Calculated properties

Q: What does r²SCAN give for the (100) surface of Ca3HfZr2N6 [C2/m] (ending in N over CaZr, N, N and CaHf, from the bulk band edges)?
A: The EA is 2.63 eV.